{"compound": "Ga4Se3S", "system": "two-dimensional structure, isotropic in-plane strain of -1%", "method": "DFT-PBEsol", "electron affinity [eV]": 3.68}
{"compound": "WTe2 (tungsten telluride)", "system": "two-dimensional structure", "method": "SCAN", "electron affinity [eV]": 3.63}
{"compound": "SnGeSeTe", "system": "two-dimensional structure", "method": "DFT (LDA)", "remark": "doubtful", "electron affinity [eV]": 4.39}
{"compound": "SnSSe", "system": "two-dimensional structure", "method": "RPBE", "remark": "doubtful", "electron affinity [eV]": 5.02}
{"compound": "W2S3Se", "system": "two-dimensional structure, isotropic in-plane strain of -1%", "method": "DFT-PBE", "remark": "doubtful", "electron affinity [eV]": 3.89}
{"compound": "Ga2SeS", "system": "two-dimensional structure, isotropic in-plane strain of +1%", "method": "DFT (r2SCAN)", "remark": "doubtful", "electron affinity [eV]": 3.80}
{"compound": "Bi2InSbTe6", "system": "two-dimensional structure, isotropic in-plane strain of +1%", "method": "HSE03", "remark": "doubtful", "electron affinity [eV]": 4.85}
{"compound": "PdSe2 (palladium diselenide)", "system": "two-dimensional structure", "method": "HSE06@PBE", "electron affinity [eV]": 3.92}
{"compound": "TiSSe", "system": "two-dimensional structure, same cell size and shape as HfSSe", "method": "hybrid DFT (HSE06)", "remark": "doubtful", "electron affinity [eV]": 4.97}
{"compound": "ZrS2", "system": "sheet, on the lattice of SnS2", "method": "HSE06@PBE", "electron affinity [eV]": 4.79}
{"compound": "VSe2 (vanadium diselenide)", "system": "two-dimensional structure, isotropic in-plane strain of +2%", "method": "hybrid DFT (HSE06)", "remark": "doubtful: the run may have ended in a false, metastable or unconverged electronic or spin state", "electron affinity [eV]": 5.63}
{"compound": "MnBiSbTe4", "system": "two-dimensional structure, isotropic in-plane strain of +1.2%", "method": "hybrid DFT (HSE06)", "electron affinity [eV]": 4.09}
{"compound": "CdPb5O6", "system": "two-dimensional structure", "method": "DFT-PBEsol", "electron affinity [eV]": 2.28}
{"compound": "ScTeCl", "system": "two-dimensional structure, same cell size and shape as GaTeCl", "method": "DFT (r2SCAN)", "electron affinity [eV]": 5.22}
{"compound": "NbReS4", "system": "two-dimensional structure", "method": "DFT-PBE", "electron affinity [eV]": 4.51}
{"compound": "In2SeS", "system": "two-dimensional structure, isotropic in-plane strain of +0.5%", "method": "PBE+D4", "remark": "doubtful", "electron affinity [eV]": 4.41}